Computed values

crystal & symmetry & system & theory & net spin magnetisation per cell [Bohr magnetons] & largest local magnetic moment (spin contribution) [Bohr magnetons] \\
\hline
MgAg$_{2}$SnS$_{4}$ & No. 111 & point defect $\mathrm{As_{S}}$, 1 in 16 & BLYP & 1 & 0.437 \\